formula	space group	theory	computed band-gap energy [eV]
VNbS4	P21/c, no. 14	HSE06+D3(BJ)	0.00